At the GGA-PBEsol level, trigonal HfGeSi2O8 in P3 (-1.6% (0001) biaxial strain) shows a volume of 18.2 Å³/atom.
According to r2SCAN+D3(BJ), monoclinic TlInCl6 in C2 (-1.2% (001) biaxial strain) has a theoretical smallest direct gap of 2.951 eV.
At the PET-MAD-S 1.6 (machine-learned potential) level, monoclinic Ba2Au2HfS5 in C2/m (remark: without LO-TO splitting) shows a top optical phonon of 332 cm-1.
According to HSE, trigonal Ga2B2As3Sb in P3m1 (+2% (10-10) biaxial strain) has a theoretical band gap of 0.00 eV.
At the r²SCAN level, monoclinic TlTaO4 in P2/c shows a mean electron mass of 0.67 m_e.
According to rev-vdW-DF2, trigonal BaIrSiO6 in P312 (under +4.5% shear between [0001] and [11-20]) has a density of states within about 0.2 eV of the Fermi level of 0.649 states/eV per atom, a spin polarisation near the Fermi level of 27.41 % and a largest spin moment on one atom of 0.786 μB.
According to HSE, rhombohedral Cu3TaS3Te in R3m has an energy of formation of -0.67 eV/atom.
At the GGA-PBEsol level, trigonal PbSiAs2 in P3m1 shows an energy of formation of 0.26 eV/atom.
At the PET-OMat-S (machine-learned potential) level, rhombohedral Hf2GaC in R3m (at p = 4 GPa) shows a volume of 16.0 Å³/atom.
At the HSE06+D3(BJ) level, ZrPt2Se3Te3 in P31m (on the lattice of TiPt2Se3Te3) (remark: doubtful) shows a theoretical smallest direct gap of 0.384 eV.
According to GGA-PBEsol, LaIr2Sn2 in I4/mmm has a lowest optical phonon at the zone centre (negative if imaginary) of 74.09 cm⁻¹.
At the r²SCAN level, trigonal Mn6O in P-31m (-1.5% uniaxial strain parallel to [11-20]) shows a lattice constant a of 4.533 Å, a lattice constant c of 3.932 Å, a density of 8.288 g/cm³, a mean distance to the nearest neighbour of 1.939 Å, a shortest distance from O to its first shell of neighbours of 1.930 Å and a longest distance from O to its first shell of neighbours of 1.945 Å.